DFT results

Task: estimate the PET-OMAD-S (machine-learned potential) result for WAl (space group P4/nmm, #129).
Answer: heat of formation -0.1 eV per atom

Task: estimate the r2SCAN+rVV10 result for L10 PdCd (remark: doubtful: it includes the strain energy of another functional's geometry).
Answer: heat of formation -0.4 eV per atom

Task: estimate the BEEF-vdW result for Ni3Ag6Sb2 (space group C2/m, #12) (remark: doubtful: it includes the strain energy of another functional's geometry).
Answer: heat of formation 0.2 eV per atom

Q: What does r2SCAN+rVV10 give for titanium tritelluride (space group P21/m, #11) (remark: doubtful: it includes the strain energy of another functional's geometry)?
A: The heat of formation is -0.6 eV per atom.